Simulation summary

TiWCN [R3m, No. 160]; DFT (PBE); density ρ: 10.54 g/cm3; mean nearest-neighbour distance: 2.134 angstrom; cell length a: 3.051 angstrom; c-axis lattice parameter: 15.11 angstrom; average distance from the W site to its 6 nearest neighbors: 2.180 angstrom
Fe₃NiSb₄ [P2/m, No. 10]; DFT (PBEsol) (remark: doubtful); density ρ: 8.855 g/cm3; mean nearest-neighbour distance: 2.552 angstrom; cell length a: 5.052 angstrom; lattice parameter b: 3.896 angstrom; c-axis lattice parameter: 6.796 angstrom; conventional unit cell angle β: 90.04 °